{"formula": "RuAsP", "sg": "P21/c", "xc": "DFT (r2SCAN)", "computed E_gap [eV]": 0.61, "experiment": "RuAsP (phase not stated): optical gap 0.8 eV (298 K, approximate, sintered powder, diffuse reflectance)"}
{"formula": "MgZn2S3", "sg": "Cmc21", "xc": "hybrid DFT (HSE06)", "computed E_gap [eV]": 3.83}
{"formula": "AlSb", "sg": "P4₂/mnm", "xc": "DFT (r2SCAN)", "computed E_gap [eV]": 1.10, "experiment": "AlSb (zincblende, F-43m): band gap 1.58 eV (300 K)"}
{"formula": "Tl₄Sr₈AlNb₁₀ReO₄₀", "sg": "P4/m", "xc": "DD-r2SCANH with spin-orbit coupling", "computed E_gap [eV]": 2.47}
{"formula": "NaCo₇F₁₆", "sg": "I422", "xc": "r2SCAN+U", "computed E_gap [eV]": 0.00}
{"formula": "HfTi₂Fe₆Si₃", "sg": "Immm", "xc": "hybrid DFT (HSE06)", "computed E_gap [eV]": 2.03}
{"formula": "ZnBe₃Te₄", "sg": "P6₃mc", "xc": "hybrid DFT (HSE06)", "computed E_gap [eV]": 2.50}
{"formula": "La₂Au", "sg": "Pnma", "xc": "DFT (PBEsol)", "computed E_gap [eV]": 0.00}
{"formula": "RbPt₂IrSe₆", "sg": "C2/m", "xc": "hybrid DFT (HSE06)", "computed E_gap [eV]": 1.77}
{"formula": "Zn₄B₆O₁₃", "sg": "I4̄3m", "xc": "hybrid DFT (HSE06)", "computed E_gap [eV]": 5.46, "experiment": "band gap 5.8 eV"}
{"formula": "CuAlTeS", "sg": "Pmc2₁", "xc": "DD-RSH-CAM with spin-orbit coupling", "computed E_gap [eV]": 1.28}
{"formula": "Zr₃Al₃N", "sg": "Fd3̄m", "xc": "DFT (r2SCAN)", "computed E_gap [eV]": 0.00}
{"formula": "CsMg₄Ga₅Te₁₂", "sg": "P1", "xc": "hybrid DFT (HSE06)", "computed E_gap [eV]": 2.21}
{"formula": "Ba₂SrCa₂Si₂N₆", "sg": "C2/c", "xc": "DFT (r2SCAN)", "computed E_gap [eV]": 2.01}
{"formula": "Zn2TeSe", "sg": "I-42d", "xc": "hybrid DFT (HSE06)", "computed E_gap [eV]": 2.29, "experiment": "ZnSe0.5Te0.5 (alloy, F-43m): band gap 2.3 eV"}
{"formula": "BeSe", "sg": "P42/mnm", "xc": "hybrid DFT (HSE06)", "computed E_gap [eV]": 3.72, "experiment": "BeSe (adamantine, F-43m): band gap 4.3 eV (300 K)"}